{"formula": "pristine (110) surface of rutile SnO2", "case": "ordered monolayer of the phosphonic acid C12H27O3P (R-PO(OH)2 → RPO3H* + H*, R = dodecyl, H* on a surface anion)", "xc": "r2SCAN+rVV10 on rev-vdW-DF2 geometries", "remark": "not checked against measurements; sensitive to the slab's thickness; a small difference, which magnifies errors; at one density or more, a proton has passed between the heads, so the equation gives their average form; at one density or more, protons moved, so the layer isn't quite the equation's product", "reaction energy per additional molecule as coverage goes from 2.33 to 3.11 nm⁻² (negative if favourable) [eV]": -3.1}
{"formula": "pristine (110) surface of rutile TiO2", "case": "ordered monolayer of the alcohol C4H10O (R-OH → RO* + H*, R = butyl, H* on a surface anion)", "xc": "r2SCAN+rVV10 on rev-vdW-DF2 geometries", "remark": "not checked against measurements; sensitive to the slab's thickness; a small difference, which magnifies errors; at one density or more, protons moved, so the layer isn't quite the equation's product", "reaction energy per additional molecule as coverage goes from 2.61 to 3.49 nm⁻² (negative if favourable) [eV]": -1.7}
{"formula": "pristine RuAl(110)", "case": "ordered monolayer of the sulfonic acid C12H26O3S (R-SO3H → RSO3* + ½ H2, R = dodecyl)", "xc": "BEEF-vdW on rev-vdW-DF2 geometries", "remark": "not checked against measurements; r2SCAN+rVV10's magnetism here may be an artefact; a small difference, which magnifies errors", "reaction energy per additional molecule as coverage goes from 3.19 to 3.99 nm⁻² (negative if favourable) [eV]": -1.8}
{"formula": "unmodified gold (111)", "case": "ordered monolayer of the carboxylic acid C13H23F3O2 (R-COOH → RCOO* + ½ H2, R = 12,12,12-trifluorododecyl)", "xc": "rev-vdW-DF2", "remark": "not checked against measurements; without the herringbone reconstruction; a small difference, which magnifies errors", "reaction energy per additional molecule as coverage goes from 3.43 to 3.92 nm⁻² (negative if favourable) [eV]": -0.4, "reaction energy per additional molecule as coverage goes from 3.92 to 4.58 nm⁻² (negative if favourable) [eV]": -1.1}
{"formula": "unmodified platinum (111)", "case": "ordered monolayer of the alcohol C12H26O (R-OH → RO* + ½ H2, R = dodecyl)", "xc": "BEEF-vdW on rev-vdW-DF2 geometries", "remark": "not checked against measurements; a small difference, which magnifies errors", "reaction energy per additional molecule as coverage goes from 3.75 to 4.28 nm⁻² (negative if favourable) [eV]": 0.2, "reaction energy per additional molecule as coverage goes from 4.28 to 5.00 nm⁻² (negative if favourable) [eV]": 1.3}
{"formula": "pristine GaN(10-10)", "case": "ordered monolayer of the sulfonic acid C12H26O3S (R-SO3H → RSO3* + H*, R = dodecyl, H* on a surface anion)", "xc": "optB88-vdW on rev-vdW-DF2 geometries", "remark": "not checked against measurements; a small difference, which magnifies errors", "reaction energy per additional molecule as coverage goes from 2.43 to 3.04 nm⁻² (negative if favourable) [eV]": -5.6, "reaction energy per additional molecule as coverage goes from 3.04 to 4.06 nm⁻² (negative if favourable) [eV]": -4.0}
{"formula": "clean θ-TaN(0001) slab terminated in Ta", "case": "ordered monolayer of the phosphonic acid C10H6F17O3P (R-PO(OH)2 → RPO3H* + ½ H2, R = 1H,1H,2H,2H-perfluorodecyl)", "xc": "r2SCAN+rVV10 on rev-vdW-DF2 geometries", "remark": "not checked against measurements; the uncoated surface has a lower, rebuilt form; a small difference, which magnifies errors; at one density or more, a head's P has sunk onto the metal, so it's no plain phosphonate; at one density or more, a packing that reacted further is lower, so the layer may not last; at one density or more, a proton has passed between the heads, so the equation gives their average form", "reaction energy per additional molecule as coverage goes from 3.36 to 3.84 nm⁻² (negative if favourable) [eV]": -7.9}
{"formula": "bare Cu(100)", "case": "ordered monolayer of the phosphonic acid C12H24F3O3P (R-PO(OH)2 → RPO3H* + ½ H2, R = 12,12,12-trifluorododecyl)", "xc": "BEEF-vdW on rev-vdW-DF2 geometries", "remark": "not checked against measurements; a small difference, which magnifies errors", "reaction energy per additional molecule as coverage goes from 3.16 to 3.94 nm⁻² (negative if favourable) [eV]": -2.1, "reaction energy per additional molecule as coverage goes from 3.94 to 4.51 nm⁻² (negative if favourable) [eV]": -1.7}